We ran r²SCAN-D4//ωB97X-D3(BJ) on the gas-phase dissociative electron attachment e⁻ + Co(C2Me2)(CO)2(NO) → Co(CO)2(NO)⁻ + MeC≡CMe (C2Me2: 2-butyne) (remark: not checked against measurements) and found that its thermochemical threshold E_th(0 K) is -0.78 eV.
When V_N–H_i in beta-trisilicon tetranitride (N site with 3 Si ligands, mean bond length 1.73 Å, net spin moment 0 μB when the charge is 0 and 1 μB when it is -1, metastable geometry at charge -1) is calculated with HISS (remark: one charge is never the lowest (negative U)), the ΔQ in the one-dimensional configuration coordinate diagram (0/-1) is 1.78 amu^½ Å and the peak atomic displacement for the 0/-1 charge-state pair is 0.23 angstrom.
We ran r²SCAN+rVV10 on N2O/In0.5Ga0.5As(110), clean surface (coverage 0.69 × 10¹⁴ cm⁻², molecular state) (remark: the alloy is an ordered stand-in) and found that its distortion energy of the surface on adsorption is 0.01 eV, its adsorbate deformation energy is 0.00 eV, its interaction energy of the deformed adsorbate and surface is -0.36 eV, its non-local dispersion part of the adsorption energy is -0.14 eV, its change in vibrational zero-point energy (ZPE) due to adsorption is 0.02 eV and its maximum harmonic frequency of the adsorbate is 2364 1/cm.
We ran DFT-HSE06 on Pt on Al's site in Ga7AlAs8 in F-43m (an ordered alloy) (remark: a charge may not be stable) and found that its lowest stable charge state is -2 e.
We ran r²SCAN+rVV10 on a 3-atom Sn cluster on monolayer 1T-SnS2 (lowest flat-lying form) and found that its shortest Sn-Sn bond length in the cluster is 3.02 angstrom, its minimum distance to surface S atoms is 2.51 angstrom, its Q_Bader of the cluster is 1.57 e, its cluster net spin magnetic moment from Hirshfeld analysis is 0.0 μB and its adhesion energy relative to the free cluster frozen in its supported geometry (positive = bound) is 3.03 eV.
We ran r²SCAN-D4//ωB97X-D3(BJ) on the gas-phase oxidative addition of CH3CH2I to IrCl(CO)3 to form Ir(C2H5)ClI(CO)3 (remark: the same calculation in ωB97M-V missed its lab check on activation energies; backside and radical paths weren't searched) and found that its ΔH‡(298 K) relative to separated reactants on the singlet surface is 121.3 kJ mol⁻¹.
When gaseous Rh(CH3CH(CH3)O)F5 is calculated with ωB97M-V//ωB97X-D3(BJ) (remark: spin-contaminated; a ground state's spin is unsure; a species has a lower, rearranged form), the lowest-energy spin multiplicity is 2.
When CHOH adsorbed on ethylbenzene-precovered Mo(321) (1.2 PhEt/nm²) (1.67 nm² cell, PhEt: ethylbenzene) is calculated with rev-vdW-DF2 (remark: this method missed its lab check on clean surfaces; the clean surface's cell may differ in width), the change in adsorbate binding energy from the clean surface (positive = weakened, negative = strengthened) is -0.03 eV.
We ran DD-r²SCAN on B on Si's site next to Pt on Si's site in diamond cubic Si in Fd-3m (in its lowest form at each charge) and found that its algebraically smallest eigenvalue of P_ij, the elastic dipole tensor, in the 0 charge state (positive if the crystal expands) is -15.0 eV, its second-largest principal component of the elastic dipole tensor for charge state 0 (positive if the defect expands the lattice) is -15.0 eV and its highest principal component of the elastic dipole tensor, P_max (charge state 0, positive for expansion of the host) is -7.5 eV.
When the band of the O-H stretch of hydrogen-bonded OH bonded to Hf and Si (one mode per cell) at the reacting site after the step O-H* + (O)2Hf(NEtMe)2* → (O)3Hf(NEtMe)* + HNEtMe (earlier: Hf(NEtMe)4 binds at O-H and loses NEtMe as HNEtMe, then the grafted group loses NEtMe as HNEtMe to another O-H) on OH-terminated amorphous SiO2 (4.1 OH nm⁻²) (slab model with a cell area of 1.5 nm²) is calculated with DFT-PBEsol (remark: one small patch, and a learned potential made the glass; the product may have lower forms), the mean bond length ⟨r⟩ of the stretching bonds is 0.994 angstrom.
We ran LAK on r²SCAN geometries on an O atom (neighbours Ga at 1.89 Å (which has 3 O), Ga at 1.90 Å (4 O), Zn at 1.95 Å (4 O); 3.06 Å from the defect) at an O vacancy with one H 3.2 Å away (charge 0; as H on metal; the missing O was bonded to 2 Ga and 1 Zn; the metals nearest to the vacant site are Ga at 1.6 Å, Zn at 1.7 Å, Zn at 2.6 Å, Ga at 3.1 Å and Ga at 3.2 Å) in amorphous ternary oxide containing gallium and zinc in a mole ratio of 1 to 1 (remark: not checked against measurements; a learned potential made the glass; this form is never the stable one in HSE06) and found that its contact hyperfine parameter for O-17 is -40.6 MHz, its principal ¹⁷O hyperfine coupling constant of smallest magnitude is -30.5 MHz, its ¹⁷O hyperfine principal value (intermediate in magnitude) is -30.7 MHz and its largest-magnitude principal value of the ¹⁷O hyperfine tensor is -60.6 MHz.
We ran r²SCAN on r²SCAN+rVV10 geometries on an F atom (bonded to 3 Cu of the surface) of the adsorbed product of the step MoF6 → MoF5* + F* on bare Cu(111) surface (1.14 nm⁻² coverage) (remark: may be in another magnetic state; the product may have lower forms) and found that its ground-state partial charge on F from Bader analysis is -0.70 e, its Bader atomic charge q(F) in the core-hole final state, hole charge counted is -0.06 e and its increase in the adsorbate's Bader electron population with the core hole (an overestimate of the charge transfer) is 0.55.
When the reactant-side complex (gas-phase protolysis, Ta(NH2)3Cl2 + NH3 → Ta(NH2)4Cl + HCl) (S = 0) is calculated with PBE0-D3(BJ)//ωB97X-D3(BJ) (remark: not checked against measurements), the relative enthalpy at 298 K (vs. separated reactants) is -78.2 kJ mol⁻¹.
We ran r²SCAN+rVV10 on SiF4 precursor or reactant on an unpassivated β-Ga2O3(010) surface (coverage 0.73 × 10¹⁴ cm⁻², molecular state) (remark: not checked against measurements; the surface is metastable, as it has a lower form; at best metastable, as a reacted form is lower in r2SCAN+rVV10) and found that its adsorption energy, defined as E(adsorbate/surface) − E(surface) − E(free adsorbate) is -2.26 eV.
We ran TASK on zinc on the hafnium site near the interface of a-HfO2 on a-InGaZn4O7 (site in the amorphous HfO2 film, 1.0 Å off interface 2, CN = 7 (O)) (remark: one site in one model; a metastable level in HSE06; includes a wider rearrangement of the stack; involves a charge at which the stack's own anions bond to each other; not converged with the cell's size; the same calculation in HSE06 missed its lab check) and found that its trap energy E_T − E_V for the +2/+1 transition, with respect to the a-InGaZn4O7 valence band is 0.37 eV.
We ran r²SCAN on HSE06 geometries on a substitutional vanadium impurity at the Si site complexed with the C self-interstitial in 4H-carborundum (4H polytype, q = +1, S = 1, Si(k) site, ≈C_3v) (remark: the ground state is unsure) and found that its combined contribution of all carbon atoms to the net spin magnetisation is 0.95 electrons, its combined contribution of all silicon atoms to the net spin magnetisation is 0.20 electrons and its combined contribution of all vanadium atoms to the net spin magnetisation is 0.85 electrons.
We ran LAK ΔSCF on r²SCAN geometries on a Ga atom (neighbours O at 1.81, 1.84, 1.86 and 1.90 Å; nearest metal Ga at 2.70 Å; 3.43 Å from the defect) at an O vacancy (charge +2; the missing O was bonded to 1 In and 2 Ga; nearest metals Ga at 2.1 Å, In at 2.1 Å, Ga at 2.2 Å, Ga at 2.6 Å and Ga at 3.4 Å) in amorphous In-Ga oxide (In:Ga = 1:2) (remark: not checked against measurements; a learned potential made the glass; without the cell's charged background, about 0.2 eV higher per unit of positive charge) and found that its XPS chemical shift ΔE_b of the Ga 2p level relative to its mean in the defect-free film is 0.41 eV.
When Pd_As in monoclinic arsenic(III) selenide (4e Wyckoff site, 3 Se neighbours, mean distance 2.42 Å) is calculated with DFT-HSE06 (remark: less sure for a partly filled d or f shell; a charge may not be stable), the trap level E_t − E_v (3-/-) is 1.79 eV and the trap depth E_c − E_t (3-/-) is 0.25 eV.
We ran PBE0-D3(BJ)//ωB97X-D3(BJ) on the post-reaction complex for the gas-phase ligand metathesis GaH2(CH3) + AlH3 → GaH3 + AlH2(CH3) (S = 0) (remark: not checked against measurements) and found that its relative enthalpy at 298 K (vs. separated reactants) is -147.7 kJ mol⁻¹.
We ran DD-PBE0 on HSE06 geometries on Si_Al–V_Al in wurtzite aluminium nitride (charge +1, spin 3/2, about C1 symmetry, nucleus: Al with 4 N at 1.86 to 1.92 Å, 4.6 Å from the atom with the most spin) (remark: the ground state is unsure; the isotropic part lacks core polarization) and found that its isotropic component of the aluminum-27 hyperfine interaction is -9.74 MHz and its ²⁷Al dipolar hyperfine coupling b (A_∥ = a_iso + 2b) is 0.34 MHz.
When a Ga atom (bonded to 4 O; 3.70 Å from the defect) at an O vacancy (charge 0; the missing O was bonded to 1 In and 3 Ga; nearest metals Ga at 1.4 Å, In at 2.0 Å, Ga at 2.3 Å, Ga at 2.6 Å and Ga at 3.5 Å) in a-In–Ga–Zn–O with cation ratio In:Ga:Zn = 1:2:1 is calculated with DFT-r2SCAN (remark: not checked against measurements; a learned potential made the glass; with the core hole its sign may differ), the initial-state gallium 1s core-electron binding energy minus its mean value in the film without defects is -0.05 eV and the initial-state chemical shift of the Ga 1s XPS binding energy from the same atom's defect-free value is -0.10 eV.
We ran HSE06 on r²SCAN geometries on an O atom (bonded to 1 In and 3 Zn; 3.87 Å from the defect) at interstitial H (charge +1; as a hydroxyl; nearest metals Zn at 2.3 Å, Zn at 2.3 Å, Zn at 2.6 Å, Zn at 2.9 Å and In at 3.0 Å) in amorphous ternary oxide containing indium and zinc in a mole ratio of 1 to 1 (remark: such values missed their lab check; a learned potential made the glass) and found that its ¹⁷O quadrupolar coupling constant C_Q is -2.68 MHz.
We ran rev-vdW-DF2 on SiH2I2* → SiH2I* + I* on Si-terminated C54-TiSi2(111) (8.8 preadsorbed Si/nm²) (periodic surface cell of 1.36 square nanometres) (remark: this method missed its lab check on clean surfaces' barriers) and found that its forward activation barrier from the adsorbed reactant is 0.40 eV, its activation energy of the reverse reaction from the separately adsorbed products is 1.05 eV and its transition-state energy relative to the gas-phase reactant is -0.16 eV.
We ran PBEsol on rescaled r²SCAN geometries on C trapped at a vacancy of Si in tantalum disilicide (TaSi2) in P6222, No. 180 (C with 5 Si and 5 Ta neighbors) (remark: not checked against measurements) and found that its interstitial C–vacancy binding energy without zero-point correction (positive = attractive) is 2.24 eV and its vacancy trap binding energy for the carbon interstitial (attraction positive, r2SCAN ZPVE included) is 2.34 eV.
When the reaction Mo(NH3)(CO)6* → Mo(NH3)(CO)5* + CO* on Mo/N-terminated β-Mo2N(001) is calculated with harmonic transition-state theory on RPBE//rev-vdW-DF2 (remark: the path may rise further; only an estimate, as no saddle converged), the log10 of the forward rate coefficient in s⁻¹ at 200 °C is 12.3, the log10 of the forward rate coefficient in s⁻¹ at 300 °C is 12.3, the log10 of the forward rate coefficient in s⁻¹ at 400 °C is 12.3 and the log10(k_rev/s⁻¹) at 300 °C, per site at unit coverages is -10.1.
When the band of the In-O stretch of O bonded to In and Mo (2 modes per cell) at the reacting site after the step MoO2Cl2 → MoO2Cl* + Cl* on bare bixbyite In2O3(111) (slab model with a cell area of 1.8 nm²) is calculated with r²SCAN+rVV10 (remark: not checked against measurements; other bonds also changed, which the equation doesn't show; noisy force constants; the product may have lower forms; less sure, as it couples to atoms that were held), the infrared intensity I_⊥ (per cell, field perpendicular to the surface plane) is 17 km/mol.
We ran DFT-HSE06 on Ge_Ga–V_Ga in wurtzite gallium(III) nitride (overall spin moment 2 μB when the defect charge is 0, 1 μB when it is -1) (remark: such barriers missed their lab check, and real ones can be far lower) and found that its Marcus barrier for electron capture in charge state 0 is 0.65 eV.
We ran r²SCAN on r²SCAN+rVV10 geometries on a Cl atom (in Cl2HSi; bonded to Si; one of 2 alike) of reacted SiHCl3 (split into Cl2HSi (on O) and Cl (on Al)) on amorphous Al2O3 surface at a coverage of 7.2 F atoms per nm² (0.90 nm⁻² coverage) (remark: one small patch, and a learned potential made the glass; the surface is metastable, as it has a lower form; other products may be lower) and found that its ground-state partial charge on Cl from Bader analysis is -0.70 e, its Bader atomic charge q(Cl) in the core-hole final state, hole charge counted is 0.06 e and its increase in the adsorbate's Bader electron population with the core hole (an overestimate of the charge transfer) is 0.13.
When NH2* + O* -> NH* + OH* on Al/Cu-terminated θ CuAl2 (101) is calculated with rev-vdW-DF2 (remark: this method missed its lab check), the energy barrier measured from the isolated adsorbed reactants is 1.34 eV.
We ran harmonic transition-state theory on r²SCAN+rVV10//rev-vdW-DF2 on the reaction Ru(PhEt)(chd)* → Ru(PhEt)* + chd* on Ru(10-15) precovered with 1.2 PhEt per nm² (1.69 nm² cell, PhEt: ethylbenzene, chd: 1,3-cyclohexadiene) (remark: the same calculation in rev-vdW-DF2 missed its lab check on clean surfaces' barriers; an adsorbate's ring lies on the surface, and has nearly left its metal; close to its periodic image, so may depend on the cell's size; may be too fast, as any rise to the separated fragments isn't counted) and found that its log10 of the forward rate coefficient in s⁻¹ at 200 °C is 7.6, its log10 of the forward rate coefficient in s⁻¹ at 300 °C is 8.5 and its log10 of the forward rate coefficient in s⁻¹ at 400 °C is 9.2.
When Mn diffusion along the coincidence interface of Cu(111) with N-terminated WC-type TaN(0001) (matched at 4:3 surface cells, rotated by 30°, TaN strained by -0.6% and -0.6%) is calculated with DFT-r2SCAN (remark: this method missed its lab check; an idealized interface), the energy of substitutional Mn relative to the lowest-energy Mn configuration there is 0.00 eV and the energy of the Mn–vacancy pair on the Cu lattice sites above the Mn ground-state configuration there is 0.30 eV.
We ran HSE06 + one-dimensional multiphonon theory on F on O's site in wurtzite BeO in P63mc (net spin 1 μB at charge 0 and 0 μB at charge -1) (remark: one charge is never the lowest (negative U); near or past the s-wave limit, so it only shows fast capture; such values missed their lab check badly, and real capture can be far faster) and found that its direct multiphonon-emission cross section for conduction-band electron capture at 300 K, q = 0 is 1.4e-13 cm², its direct multiphonon-emission cross section for conduction-band electron capture at 150 K, q = 0 is 2.1e-13 cm², its direct multiphonon-emission cross section for conduction-band electron capture at 450 K, q = 0 is 1.1e-13 cm², its electron capture coefficient C_n at 300 K by direct multiphonon capture, initial charge state 0 is 2.2e-06 cm³/s and its activation energy of the electron capture cross-section near 300 K, charge state 0 is -0.02 eV.